Task: estimate the r2SCAN meta-GGA result for the (010) face of orthorhombic calcium scandate (Pnma).
Answer: semilocal ionisation energy 5.26 eV and semilocal electron affinity 1.23 eV

Q: What does r2SCAN meta-GGA give for orthorhombic HfTeO$_4$ (Pna2$_1$)?
A: The density is 7.68 g/cm³, the energy above competing phases is 152 meV/atom and the cohesive energy is 5.63 eV/atom.

Task: estimate the r2SCAN meta-GGA result for tetragonal In$_2$Mg$_3$P$_4$ (P-42c).
Answer: net moment 0.0 μB per atom

Task: estimate the r²SCAN, against HSE06's band edges result for a vacant Cd site (Vac$_\text{Cd}$) in monoclinic AlCdMgSi$_2$N$_5$ (P2$_1$).
Answer: defect's deepest level, from the nearer band edge 1.51 eV

Q: What does HSE06 hybrid DFT give for Ga7As3O18 (P2/m)?
A: The theoretical band gap is 2.2 eV.

Task: estimate the r²SCAN+rVV10 result for CsCu6 (P-3m1).
Answer: density 5.15 g/cm³, energy above competing phases 85 meV/atom, cohesive energy 3.57 eV/atom and states at Fermi level 0.43 per eV per atom

Q: What does r2SCAN meta-GGA give for cubic Hf$_2$N$_3$ (Ia-3)?
A: The shear modulus is 68 GPa and the Young's modulus is 186 GPa.

Q: What does HSE06 hybrid DFT give for monoclinic Zn$_5$SbO$_7$F (Cm)?
A: The volume is 11 Å³ per atom.

Task: estimate the r2SCAN meta-GGA result for the (010) face of orthorhombic ZnSc$_4$HfAs$_6$O$_{24}$ (Imm2).
Answer: surface energy 0.7 J/m²

Q: What does r²SCAN+rVV10 give for the (010) face of orthorhombic AlSr$_2$HF$_6$ (Pnma)?
A: The semilocal ionisation energy is 5.99 eV and the semilocal electron affinity is 0.78 eV.

Task: estimate the r2SCAN meta-GGA result for Lu2ZnGa2O7 (P63mc).
Answer: net moment 0.0 μB per atom

Task: estimate the r2SCAN meta-GGA result for the (120) face of orthorhombic GaIn$_2$N$_3$ (Pna2$_1$).
Answer: surface energy 1.6 J/m²